Calculations on monoclinic Hg$_{3}$CsCl$_{7}$ (C2/m) with r²SCAN+rVV10 yield an average Bader volume of Cs of 36.2 Å^3, an average Bader volume of Hg of 22.1 Å^3 and an average Bader volume of Cl of 28.9 Å^3.

Calculations on monoclinic Mn$_{2}$Ag$_{2}$GeS$_{6}$ (C2/m) with r2SCAN meta-GGA yield an average Bader volume of Ag of 20.1 Å^3, an average Bader volume of Mn of 10.3 Å^3, an average Bader volume of Ge of 10.7 Å^3 and an average Bader volume of S of 23.6 Å^3.

Calculations on orthorhombic Ru$_{2}$Ca (Cmcm) with r2SCAN meta-GGA yield an average Bader volume of Ca of 12.3 Å^3 and an average Bader volume of Ru of 20.3 Å^3.

With r²SCAN+rVV10, we obtain for KInS2 (C2/c) an average Bader volume of K of 21.7 Å^3, an average Bader volume of In of 18.7 Å^3 and an average Bader volume of S of 35.3 Å^3.